{"compound": "TiNiPtGa", "space_group": "I-4m2", "method": "DFT-r2SCAN", "⟨q_Bader⟩(Ti) [e]": 1.49, "⟨q_Bader⟩(Ni) [e]": -0.25, "⟨q_Bader⟩(Pt) [e]": -1.49, "⟨q_Bader⟩(Ga) [e]": 0.25}